Calculated properties

r2SCAN meta-GGA gives Pb$_{4}$Ge$_{3}$Sn in #38 (under 1 GPa) a volume of 33 Å³/atom.
DFT (PBEsol) predicts that Ba$_{2}$HgAs$_{2}$ in #36 has a volume of 31 Å³/atom.
HSEsol gives Ba$_{2}$Pt$_{3}$CuSn$_{4}$ in #115 (under 1.5 GPa) a volume of 23 Å³/atom.
DFT (PBEsol) predicts that Ta$_{2}$Nb$_{2}$C$_{5}$ in #8 (+2.4% equibiaxial strain in (001)) has a volume of 12 Å³/atom.
PET-OMat-S (machine-learned potential) gives Pt3PdCo4 in P4mm a volume of 13 Å³/atom.
SevenNet-l3i5 (machine-learned potential) gives Ti4AuIn3 in P4/mmm a volume of 19 Å³/atom.
r2SCAN meta-GGA predicts that Ti$_{3}$Ni$_{3}$PtSb$_{4}$ in #8 has a volume of 19 Å³/atom.
PET-OMAD-S (machine-learned potential) predicts that NaLiScSbS$_{4}$ in #10 has a volume of 20 Å³/atom.